Simulation summary

Formula & Space group & Functional & Result \\
\hline
orthorhombic zirconium aluminum silicide Zr2AlSi & Amm2, orthorhombic & r2SCAN & enthalpy of formation -0.79 eV/atom \\
rhombohedral scandium titanium nitride Sc8TiN6 & R-3, rhombohedral & r2SCAN & atomic volume 13.8 Å³/atom \\
GeV4Se8 & I-4m2 & r2SCAN & absorption length at 30.4 nm (TDDFT) 92.1 nm; absorption length at 58.4 nm (TDDFT) 17.5 nm; TDDFT reflectance at 30.4 nm 0.10 %; TDDFT reflectance at 58.4 nm 10.9 % \\
Gd2Mn2C3 & C2/m & r2SCAN & enthalpy of formation -0.29 eV/atom \\
Mo11Cr5 & Pm & r2SCAN & hyperbolic bandwidth 0.00 eV; C* 3; CIELAB L* 82; a* (redness/greenness) 2; b* component in CIE L*a*b* color space 2; minimum ħω_p over polarizations 3.90 eV \\
trigonal TlTaTeO6 & P312, trigonal & HSE06 & calculated E_g 2.49 eV \\
monoclinic rubidium gallium oxide Rb3GaO3 & C2/m, monoclinic & r2SCANh & static dielectric constant ε_0 8.8 \\
Sr4ZrN4 & P-1 & r2SCAN & κ_L along a at 300 K (BTE, r2SCAN) 2.93 W/m·K; b-axis κ_l at T = 300 K obtained by solving the BTE with the r²SCAN functional 3.00 W/m·K; phonon thermal conductivity along the c axis at 300 K from r2SCAN Boltzmann transport calculations 2.92 W/m·K; phonon mean free path at which the normalized cumulative κ_L reaches 0.5 (BTE with r2SCAN, T = 300 K) 34.4 nm; isotopically pure average lattice thermal conductivity at 300 K (r2SCAN, BTE) 2.99 W/m·K; r2SCAN BTE 4ph share of heat-carrying phonon scattering at T = 300 K 8.1 % \\
MgSnSb2 & I-42d & phonons at Γ and the response to a field (r2SCAN+rVV10) & low-frequency dielectric constant used as input to AMSET 13.6; ħω_po 24 meV \\
orthorhombic potassium tetrabromoindate (KInBr4) & Pnna, orthorhombic & r2SCANh & calculated min. direct gap 4.17 eV; calculated energy gap including spin-orbit interaction 4.06 eV; density 3.60 g/cm³; energy relative to the most stable decomposition products -18 meV per atom \\
BaZr4Te8 & R-3m & the bands' velocities (r2SCAN, with PBEsol's spin-orbit correction) & Drude plasma frequency from r2SCAN, SOC-corrected where applicable 2.61 eV \\
hexagonal Bi2Ge3O9 & P6_3/m, hexagonal & HSEsol & calculated min. direct gap 4.56 eV; calculated energy gap including spin-orbit interaction 4.41 eV; density 6.29 g/cm³; energy relative to the most stable decomposition products 29 meV per atom \\
monoclinic iron cobalt silicide FeCoSi & C2/m, monoclinic & r2SCAN & density 7.38 g/cm³; energy relative to the most stable decomposition products 79 meV per atom; cohesive energy (E_coh) 5.00 eV/atom; total density of states (TDOS) at E_F 0.47 per eV per atom \\
orthorhombic lithium barium germanide LiBaGe2 & Pnma, orthorhombic & r2SCAN & enthalpy of formation -0.62 eV/atom \\
Cu2Al2Te3S & C2 & strained cells' levels (r2SCAN, without spin-orbit coupling) & deformation potential E_def of the valence band 1.3 eV \\
tetragonal copper magnesium indium sulfide CuMg2InS4(102) slab & I-42m, tetragonal & r2SCAN & E_surf 0.64 J m-2 \\
tetragonal Bi3O2S3(001) slab & I4/mmm, tetragonal & r2SCAN+rVV10 & E_surf 0.30 J m-2 \\
Sc5Pd4Si6 & Immm & r2SCAN+rVV10 & magnetic moment per atom 0.00 μB per atom \\
tetragonal MnCo5Al4 intermetallic & P4/mmm, tetragonal & r2SCAN, with independent particles & extinction coefficient κ of the film at a wavelength of 365 nm 2.27; film n at 365 nm 2.46 \\
rhombohedral titanium vanadium carbide TiVC2 & R-3m, rhombohedral & r2SCAN with the coupling to phonons & linear specific heat coefficient γ_el (r2SCAN, incl. any SOC correction) 5.73 mJ/(mol K²) \\
cubic Tm4NiHg intermetallic & F-43m, cubic & r2SCAN & density 10.91 g/cm³; energy relative to the most stable decomposition products 5 meV per atom; total density of states (TDOS) at E_F 0.81 per eV per atom \\
tetragonal zinc indium gallium selenide ZnInGaSe4 & I-4, tetragonal & r2SCANh & high-frequency relative permittivity 6.45; min. optical phonon freq. (Γ point) 74 cm⁻¹; maximum phonon frequency ω_max at Γ (with NAC) 272 cm⁻¹ \\
triclinic magnesium zirconium oxide Mg2Zr5O12(111) slab & P-1, triclinic & r2SCAN+rVV10 & E_surf 1.14 J m-2 \\
orthorhombic strontium platinum silicide Sr3Pt3Si & Pmmn, orthorhombic & r2SCAN & enthalpy of formation -0.90 eV/atom \\
orthorhombic indium tantalum selenide InTa2Se4 & Imm2, orthorhombic & r2SCAN+rVV10, from the Fermi surface & mean plasma energy ħω_p 2.16 eV \\
Sc3NCl3 & R-3 & r2SCAN+rVV10 & lowest plasma frequency ω_p along any direction 0.29 eV; highest Drude plasma frequency along any direction 2.31 eV; intraband plasma frequency for a-axis polarisation 2.31 eV; ω_p (E ∥ b) 2.31 eV; c-axis plasma frequency 0.29 eV; rms group velocity of electrons at the Fermi energy 2.81 10⁵ m/s \\
rhombohedral strontium bismuth telluride SrBi2Te4 & R-3m, rhombohedral & r2SCAN+rVV10 & magnetic moment per atom 0.00 μB per atom \\
CrB & Cmcm & Meep, on r2SCAN & extinction ratio of the wire grid at 193 nm 22.6 dB; WGP transmission T (λ = 193 nm) 31 % \\
monoclinic strontium phosphide Sr5P8 & C2/m, monoclinic & r2SCAN & κ_L along the highest-κ direction at 600 K (r2SCAN, BTE) 1.24 W/m·K \\
InSbSe & Pm & r2SCAN+rVV10 & atomic volume 33.4 Å³/atom \\
rhombohedral sodium cadmium phosphide NaCd4P3 & R-3m, rhombohedral & HSE06 & calculated min. direct gap 0.65 eV \\
hexagonal Zr2Mn3Ir intermetallic & P6_3/mmc, hexagonal & r2SCAN & shear modulus of elasticity 77 GPa; modulus of elasticity 190 GPa \\